First-principles data

When nitrogen vacancy (V_N) in the vicinity of the Si3N4/GaN(1-100) interface (a-Si3N4 side, 5.2 Å from interface 2, site with 3 Si nearest neighbors) is calculated with DFT-r2SCAN (remark: one site in one model; one charge is only metastable; the same calculation in HSE06 missed its lab check), the ε(+1/0) − E_VBM, GaN is 3.46 eV, the ε(+1/-1) − E_VBM, GaN is 3.42 eV and the ε(0/-1) − E_VBM, GaN is 3.38 eV.
When a Ga vacancy with added H near the interface of Al2O3 on GaN(0001) (3.4 Å into the GaN from interface 1, the Ga face, (0001), of GaN against Al2O3) is calculated with HISS (remark: one site in one model; a metastable level in HSE06; the same calculation in HSE06 missed its lab check), the ε(+1/0) − E_VBM, GaN is 1.39 eV and the ε(0/-1) − E_VBM, GaN is 1.78 eV.
We ran HISS on an N dangling bond backed by three Ga, with the N replaced by Se, near the SiO2/polar GaN interfaces (1.0 Å from the SiO2/N-face GaN(000-1) interface (interface 2), on the GaN side) (remark: one site in one model; a metastable level in HSE06; includes a wider rearrangement of the stack; its depth differs with its charge; the same calculation in HSE06 missed its lab check) and found that its ε(+2/+1) − E_VBM, GaN is 0.82 eV.
We ran DFT-HSE06 on oxygen vacancy (V_O) in the vicinity of the Al2SiO5/GaN(0001) interface (3.7 Å into a-Al2SiO5 from interface 2, N-face GaN(000-1)/a-Al2SiO5, site bonded to 1 Al and 1 Si) (remark: one site in one model; includes a wider rearrangement of the stack; not converged with the cell's size; a lower structure may be missing; this method missed its lab check) and found that its ε(+2/0) − E_VBM, GaN is 3.19 eV, its depth of the (+2/0) level below the GaN conduction band minimum is 0.02 eV, its E(+2/0) − EV, with EV of amorphous Al2SiO5 is 4.08 eV and its Ec − E(+2/0), amorphous Al2SiO5 is 1.63 eV.